Simulation summary

crystal & space group & case & theory & result \\
\hline
Ag₃₂RhSc₃₁ & Im-3m & - & DFT-r2SCAN & bulk elastic modulus 89 GPa \\
Ag16Ga8B8Se31S & P1 & (10-1) surface & DFT-r2SCAN & γ_surf 0.29 J/m2 \\
Bi₂OS₂ & C2/m & - & r2SCAN+D4 & bulk elastic modulus 30 GPa \\
Sb₄Te₃ & R-3m & - & r2SCAN+rVV10 & mass per unit volume 6.39 g/cm^3; energy above the lowest-energy combination of other phases 6 meV per atom; atomization energy per atom 2.73 eV/atom; D(E_F) 0.03 per eV per atom \\
monoclinic NbTe₂ & C2/m & - & rev-vdW-DF2 & enthalpy of formation -0.46 eV/atom \\
Heusler GaNbNi₂ & Fm-3m & (110) surface plane, sites: 2 & RPA, on RPBE's structures & ΔE_ads of CO at the RPA level -1.95 eV \\
Hf3Co2Si3 & Cmcm & - & DFT-r2SCAN & enthalpy of formation -0.82 eV/atom \\
Ga₂CuBa₃ & C2/c & - & DFT-PBEsol & modulus of elasticity in shear 13 GPa; modulus of elasticity in tension 33 GPa \\
CuAuAl2O4 & P-6m2 & - & r2SCAN, without spin-orbit coupling, over all directions & effective mass of electrons 0.78 m_0 \\
Y5Nb2O12 & C2/m & - & DFT-HSE06 & calculated lowest direct bandgap 1.73 eV \\
Fe3B4 & Immm & - & DFT-r2SCAN & mass per unit volume 6.46 g/cm^3; energy above the lowest-energy combination of other phases 72 meV per atom; atomization energy per atom 5.69 eV/atom; D(E_F) 0.26 per eV per atom \\
Ba2CrSbO6 & P63/mmc & - & DFT-HSE06 & calculated lowest direct bandgap 2.10 eV \\